compound & space group & system & theory & remark & result \\
\hline
quartz (silica) & P3$_2$21 & pair made of Hf on the Si site and Ge on the Si site (HfSi–GeSi), defect charge -1, electron spin 1/2, point symmetry ~C1 & PBEsol on HSE06 geometries & a lower, rearranged state exists & sum of Ge atomic spin populations 0.49 electrons; sum of Hf atomic spin populations 0.00 electrons; sum of O atomic spin populations 0.47 electrons; sum of Si atomic spin populations 0.03 electrons \\
rutile GeO2 & P42/mnm & Tc on Ge's site, charge -1, spin 1, about D2h symmetry & DD-PBE0 on HSE06 geometries & - & sum of Ge atomic spin populations 0.01 electrons; sum of O atomic spin populations 0.36 electrons; sum of Tc atomic spin populations 1.62 electrons \\
m-zirconium dioxide & - & pair made of La on the Zr site and Ge on the Zr site (LaZr–GeZr), defect charge 0, electron spin 1/2, point symmetry ~C1 & r2SCAN on HSE06 geometries & a lower, rearranged state exists & sum of Ge atomic spin populations 0.00 electrons; sum of La atomic spin populations 0.01 electrons; sum of O atomic spin populations 1.02 electrons; sum of Zr atomic spin populations -0.03 electrons \\
germanium-I & - & substitutional Pt impurity (PtGe), approximately trigonal (C_3v) centre, charge q = +1, spin state S = 1/2, lattice constants from experiment & HSE & sensitive to the k-mesh & sum of Ge atomic spin populations 0.76 electrons; sum of Pt atomic spin populations 0.24 electrons \\
cubic yttria & Ia$\bar{3}$ & pair made of interstitial H and Ge on the Y site (H$_\text{i}$–Ge$_\text{Y}$), defect charge -1, S = 1/2, Y position (6 × O, d$_{avg}$ = 2.28 Å), ~C1 point symmetry & r2SCAN on HSE06 geometries & this charge is never the stable one & sum of Ge atomic spin populations 0.44 electrons; sum of H atomic spin populations 0.14 electrons; sum of O atomic spin populations 0.30 electrons; sum of Y atomic spin populations 0.12 electrons \\
hexagonal lanthana & - & pair made of N on the O site and Ge on the La site (NO–GeLa), defect charge +3, S = 1/2, O position (4 × La, d$_{avg}$ = 2.39 Å), ~C1 point symmetry & HSE & - & sum of Ge atomic spin populations 0.00 electrons; sum of La atomic spin populations 0.01 electrons; sum of N atomic spin populations 0.64 electrons; sum of O atomic spin populations 0.35 electrons \\
zinc-blende SiGe & F-43m & interstitial vanadium (V, which isn't a vacancy), an ordered alloy, charge +2, spin 3/2, about Td symmetry & r2SCAN on HSE06 geometries & - & sum of Ge atomic spin populations 0.56 electrons; sum of Si atomic spin populations 0.12 electrons; sum of V atomic spin populations 2.32 electrons \\
β-Si3N4 & P63/m & Ge on Si's site next to Si on N's site, charge +2, spin 1/2, on the N site with 3 Si at a mean 1.74 Å, about Cs symmetry & HSE & - & sum of Ge atomic spin populations 0.29 electrons; sum of N atomic spin populations 0.34 electrons; sum of Si atomic spin populations 0.37 electrons \\
zinc-blende indium phosphide & F$\bar{4}$3m & Ge on the P site (GeP), defect charge 0, electron spin 1/2, point symmetry ~C1 & r2SCAN on HSE06 geometries & sensitive to the k-mesh & sum of Ge atomic spin populations 0.27 electrons; sum of In atomic spin populations 0.15 electrons; sum of P atomic spin populations 0.58 electrons \\